At the r2SCAN+rVV10 level, antipolar orthorhombic (Pbca) Hf0.5Zr0.5O2 with Ca on 6.25% of the cation sites and compensating vacancies on 3.12% of the O sites (stress-free, one quasi-random Hf15Zr15Ca2O62 cell) shows a volume per cation site of 33.62 Å³.
At the r2SCAN level, an O vacancy in amorphous Ga2O3 (mean over samples, Fermi level at the conduction band minimum, against ½O2) (remark: a learned potential made the glass; not checked against measurements) shows a formation energy at the most stable site (charge +2) of 3.19 eV and a formation energy at the most stable site (charge 0) of 3.01 eV.
At the PBEsol level, C on O's site in a stack of amorphous HfO2 and amorphous SiO2 between TiN(001) electrodes with 1.7 more O per nm² (2.1 Å from the electrode's outer plane at interface 1 (with the amorphous HfO2), at a site bonded to 2 Hf + 1 Ti, 8.6×10¹³ per cm²) (remark: one site in one model; includes a wider rearrangement of the stack; only its sign was checked against measurements) shows a shift of the electron barrier (positive if the effective work function rises) of -0.01 eV.
At the r2SCAN level, a Ga atom (neighbours O at 1.79, 1.88 and 1.92 Å; nearest metal In at 3.12 Å; 1.79 Å from the defect) with the most spin in its sphere at an O vacancy (charge +1; the missing O was bonded to 1 In and 2 Ga; nearest metals In at 1.4 Å, Ga at 1.8 Å, Ga at 3.2 Å, Ga at 3.3 Å and Ga at 3.4 Å) in amorphous In-Ga-Zn-O (In:Ga:Zn = 1:4:1) (remark: not checked against measurements; a learned potential made the glass; this method's Ga and In couplings were 30 to 70% too small in two measured radicals; the isotropic part lacks core polarization; this form is never the stable one in HSE06) shows an isotropic ⁶⁹Ga hyperfine coupling of 1093 MHz, a principal ⁶⁹Ga hyperfine value (smallest in size) of 1037 MHz, a principal ⁶⁹Ga hyperfine value (middle in size) of 1041 MHz and a principal ⁶⁹Ga hyperfine value (largest in size) of 1202 MHz.
According to r2SCAN+rVV10, a single Co adatom on bare α-quartz SiO2(0001), closed by siloxane bridges (remark: this method missed its lab check on barriers; a lower route may have been missed) has a hopping diffusion barrier in the easiest direction of 0.134 eV.
According to rev-vdW-DF2 with HSE06 band edges, Ca_Si in 3C-SiC in F-43m, no. 216 (with the pure elements as reservoirs) (remark: not converged with the cell's size; not checked against measurements) has a formation energy with Fermi level in mid gap of 6.10 eV and a most stable charge with Fermi level in mid gap of 0.00 e.
At the transition-state theory on rev-vdW-DF2//r2SCAN+rVV10 level, the reaction [CHO2]* + Ru(EtCp)2 → EtCp* + [CHO2]Ru(EtCp)* (Ru(EtCp)2 = bis(ethylcyclopentadienyl)ruthenium) at a full inhibitor layer of HCOOH (bound by HCOOH → CHO2* + ½ H2; 5.6 per nm²) on pristine (100) surface of TiN (1.78 nm² cell, gas at 10 Pa) (remark: not checked against measurements; from a constrained structure, not a true saddle; with estimated vibrations) shows a Arrhenius activation energy of the reaction from the adsorbed state (250 °C) of 3.81 eV, a log10 of the rate constant of the reaction from the adsorbed state in s⁻¹ (250 °C) of -23.2 and a log10 of the reaction probability per collision (250 °C) of -35.7.
At the r2SCAN + Landauer transport level, the fcc Cu(111) / B20 PdAl(001) junction (listed from the bottom up, matched at 17:4 surface cells, strained by up to 1.7%, each crystal's close-packed rows turned from the last one's by 5°) (remark: this method missed its lab check on sharp joins of pure metals; an idealized interface) shows a specific resistance of 2.47 fΩ m², a mean electron reflection probability (incident from the lower Cu) of 78.5 %, a mean electron reflection probability (incident from the upper PdAl) of 40.2 % and a Landauer conductance per area of 0.2398 ×10¹⁵ S/m².
At the r2SCAN-D4//ωB97X-D3(BJ) level, the gas-phase ligand exchange MoCp(CO)2(NO) + AlCl3 → MoCl(CO)2(NO) + AlCpCl2 (remark: not checked against measurements) shows a reaction enthalpy at 298 K of 141.3 kJ/mol.
According to r2SCAN+rVV10, tetraisopropoxohafnium adsorbed on clean (110) surface of tungsten (1.48 nm² cell) has a shortest distance from the molecule's Hf to the surface's W of 2.79 Å, a shortest distance from the molecule's O to the surface's W of 2.07 Å, an elongation of the molecule's most stretched Hf-O bond on adsorption of 13 % and a net Bader charge of the adsorbed molecule of -0.53 e.
At the rev-vdW-DF2 level, the reaction [NiCl2]2(g) + 4 SiH2Cl2(g) → Ni2Si(s) + 3 SiCl4(g) + 4 H2(g) (remark: this method missed its lab check, putting depositions too far uphill) shows an electronic reaction energy of -6.71 eV, a reaction free energy with each gas at 1 bar (200 °C) of -7.03 eV, a reaction free energy with each gas at 1 bar (300 °C) of -7.06 eV and a reaction free energy with each gas at 1 bar (400 °C) of -7.11 eV.
According to rev-vdW-DF2//r2SCAN+rVV10, an inhibitor layer of butylphosphonic acid (bound by BuPO3H2 + OH* → PC4H10O3* + H2O) on amorphous Ta2O5 with 4.7 OH per nm² (1.27 nm² cell) (remark: r2SCAN+rVV10 missed its lab check on layers' densities and losses; one patch of a glass that a learned potential made; sensitive to the site; the slab has a lower form) has a saturation coverage (until sites run out or further molecules gain over 1.2 eV less than the first) of 4.7 molecules per nm².
According to B2GP-PLYP-D3(BJ)//ωB97X-D3(BJ), the ionizing electron–HfCl(OH)2 collision producing HfCl(OH) + OH⁺ + 2e in the gas phase (remark: not checked against measurements; the spin-orbit correction may lower a closed shell slightly too much) has a thermochemical threshold energy at 0 K of 18.49 eV.
At the LDA level, ZrO2:Fe (Pca2₁, 6.25% cation-site substitution, 1.56% of O sites vacant for charge balance) (stress-free, one quasi-random Zr30Fe2O63 cell, uniform polarization reversal with the polar and spacer layers swapping roles) (remark: not checked against measurements) shows a switching barrier of 36.5 meV per formula unit, an energy of the reversed state relative to the start, with the dopants left in place of 20.1 meV per formula unit and a spontaneous polarization (half the charge switched along c) of 50.5 μC/cm².
At the LAK on r2SCAN geometries level, an H atom (neighbours Zn at 1.82 Å (which has 3 O), Zn at 1.82 Å (3 O), In at 2.13 Å (4 O); nearest O at 2.67 and 2.81 Å) at an O vacancy holding one H (charge +1; as H on metal; the missing O was bonded to 2 In and 2 Zn; nearest metals Zn at 1.8 Å, Zn at 1.9 Å, In at 2.0 Å, In at 2.6 Å and In at 3.7 Å) in amorphous In-Ga-Zn-O (In:Ga:Zn = 4:2:3) (remark: such values missed their lab check, which had only other elements; a learned potential made the glass) shows a quadrupole coupling C_Q of ²H of -0.035 MHz and a field-gradient asymmetry η of 0.30.
According to r2SCAN+rVV10 on r2SCAN geometries, the recoil ejection of SiCl from the surface of Cl-modified Si(100) (5.1 Cl atoms/nm² added to the clean p(2×2) buckled-dimer surface) (kick along the outward normal to the group SiCl as a whole, which has 3 Si-Si bonds to the surface and whose Si lies 1.94 Å below the highest atom, 1.18 nm² cell at 0 K) (remark: the same calculation in r2SCAN missed its lab check on differences between elements' cohesive energies) has a frozen-atom removal energy (to take neutral SiCl far away with every atom frozen) of 6.39 eV.
At the ωB97X-D3(BJ) level, the vapor-phase ligand metathesis of VOCl3 with AlH3 giving VH(O)Cl2 and AlH2Cl shows a V-H distance (new bond in the first product) of 1.59 Å, a V-H Mayer bond order (new bond in the first product) of 0.93, a Hirshfeld charge on the V in the first product of 0.46 e, a Al-Cl distance (new bond in the second product) of 2.10 Å, a Al-Cl Mayer bond order (new bond in the second product) of 1.18 and a Hirshfeld charge on the Al in the second product of 0.52 e.
According to PBEsol, ZrO2:La (Pca2₁, 6.25% cation-site substitution, 1.56% of O sites vacant for charge balance) ((001) film at +1% biaxial strain, one quasi-random Zr30La2O63 cell, single domain, axis 1 the long one and 3 along the polarization as counted from fluorite) (remark: not checked against measurements) has an elastic constant C44 of 75 GPa, an elastic constant C55 of 64 GPa and an elastic constant C66 of 92 GPa.
According to harmonic transition-state theory on RPBE//rev-vdW-DF2, CH3CHCH* → CH2CHCH* + H* on the Si-terminated NiSi2(111) surface has a log10 of the forward rate constant in s⁻¹ (200 °C) of -1.3, a log10 of the forward rate constant in s⁻¹ (300 °C) of 1.0, a log10 of the forward rate constant in s⁻¹ (400 °C) of 2.6 and a log10 of the backward rate constant in s⁻¹ (300 °C, per site at unit coverages) of 4.2.
At the r2SCAN with semicore states level, an O atom (bonded to 3 In and 1 Ga at 1.84 to 2.48 Å) in amorphous In-Ga-Zn-O (In:Ga:Zn = 4:1:1) (defect-free, quenched sample 3) (remark: such values missed their lab check; a learned potential made the glass; the sign means little, as η is near 1) shows a quadrupole coupling C_Q of ¹⁷O of 3.14 MHz.
At the r2SCAN level, migration of the Ta interstitial in Ge (path: the lowest for long-range travel, charge +2) (remark: this method missed its lab check) shows a migration barrier at a hydrostatic volume change of -1.5% of 1.413 eV, a migration barrier at a hydrostatic volume change of +1.5% of 1.216 eV, a migration barrier at -2% biaxial strain in the (001) plane in the most favourable orientation of 1.468 eV, a migration barrier at +2% biaxial strain in the (001) plane in the most favourable orientation of 1.128 eV, a migration barrier at -1% strain under uniaxial stress along [110] in the most favourable orientation of 1.344 eV and a migration barrier at +1% strain under uniaxial stress along [110] in the most favourable orientation of 1.258 eV.
At the ωB97M-V//PBE0-D3(BJ) level, the gas-phase reaction V(OiPr)4 + NH3 → V(NH2)(OiPr)3 + iPrOH (remark: not checked against measurements) shows a reaction enthalpy at 298 K of 52.4 kJ/mol, a Gibbs energy of reaction at 298 K and 1 bar of 41 kJ/mol, a Gibbs energy of reaction at 500 K and 1 bar of 30 kJ/mol and a Gibbs energy of reaction at 700 K and 1 bar of 19 kJ/mol.
At the r2SCAN level, a Ga atom (with a share of the trapped electrons; neighbours O at 1.85, 1.92 and 1.95 Å; nearest metal In at 2.62 Å; 2.16 Å from the defect) at an O vacancy holding one H (charge -1; as H on metal; the missing O was bonded to 1 In, 1 Ga and 2 Zn; nearest metals Zn at 1.8 Å, In at 2.0 Å, Ga at 2.2 Å, Zn at 2.3 Å and In at 3.4 Å) in amorphous InGaZnO4 generated with a cooling rate of 270 K/ps (remark: such values missed their lab check; a learned potential made the glass; it may ionize in a larger cell; metals trap two of the electrons, and in HSE06 such forms are almost never as stable as charge +1; includes a lasting rearrangement of the glass) shows a quadrupole coupling C_Q of ⁷¹Ga of 17.6 MHz and a field-gradient asymmetry η of 0.63.
According to rev-vdW-DF2//r2SCAN+rVV10, the reaction Zr* + F* + C2H6(g) → Zr(C2H5)* + HF(g) at a top Zr atom (originally bonded to 6 F) on ZrF4(-111) in the β phase (1.80 nm² cell) (remark: not checked against measurements) has a reaction energy of the ligand's uptake of 2.35 eV.